DFT results

Crystal; Symmetry; Method; Result
intermetallic Ca8Pd2Ga; Cm; r²SCAN; "electrons per atom (filled shells, Pd 4d) 9.7; band centre from the Fermi level (filled shells, Pd 4d) -3.01 eV; electrons per atom (filled shells, Ga 4s) 1.7; band centre from the Fermi level (filled shells, Ga 4s) -5.59 eV; electrons per atom (filled shells, Ga 4p) 3.6; band centre from the Fermi level (filled shells, Ga 4p) -1.05 eV"
TaVSe3 (tantalum vanadium selenide); C2/m; r²SCAN+rVV10; states at the Fermi level 0.17 per eV per atom